Simulation summary

Task: estimate the HSE06 hybrid DFT result for Ca3Tl3SeS2Cl3 (Cm) (remark: doubtful: it includes the strain energy of another functional's geometry).
Answer: energy of mixing from CaTlSeCl and CaTlSCl in the R3m structure -0.339 meV/atom